DFT results

Calculations on La substituting for Ta in M-YTaO4 [C2/c] (1 in 8) with DFT (r2SCAN) yield a net spin magnetic moment per cell of 2 Bohr magnetons and a highest spin moment of any atom of 0.581 Bohr magnetons.